crystal & space group & case & method & remark & result \\
\hline
Si$_2$GeN$_4$ & P2$_1$/m & (010) surface, film thickness 4.4 Å & rSCAN & - & calculated minimum vertical band gap 0.994 eV \\
ordered In$_{0.75}$Ga$_{0.25}$P$_{0.75}$Sb$_{0.25}$ & Amm2 & (010) surface, film thickness 20.9 Å & DFT-PBEsol & - & VBM depth below vacuum 4.55 eV \\
Sc$_3$GeN & P4/mbm & (101) surface, film thickness 5.3 Å & DFT-PBEsol & - & average DOS within approximately ±0.2 eV of the Fermi level 0.948 states/eV per atom \\
Ag$_6$SbAsO$_8$ & P23 & - & LAK & - & calculated band gap E$_g$ 0.00 eV \\
mitrofanovite Pt$_3$Te$_4$ & R$\bar{3}$m & Lu$_\text{Pt}$ center (next to 6 Te), 1-in-21 replacement & DFT-HSE06 & - & average DOS within approximately ±0.4 eV of the Fermi level 0.303 states/eV per atom \\
In$_3$Pt$_2$ & P$\bar{3}$m1 & Rh$_\text{Pt}$ center, 1-in-12 replacement & mBEEF & - & average DOS within approximately ±0.4 eV of the Fermi level 0.244 states/eV per atom \\
ordered KI$_{0.25}$Cl$_{0.75}$ & Pm$\bar{3}$m & - & DFT-PBEsol & - & polycrystalline P-wave velocity 3.413 km/s; transverse wave speed c$_T$ in a polycrystalline solid 1.897 km/s; Debye temperature (elastic) 194.3 K \\
Cs4CrTe4 & I-42m & (110) surface, 15.9 Å film & BEEF-vdW & doubtful: it includes the strain energy of another functional's geometry & E$_{surf}$ 0.24 J m-2 \\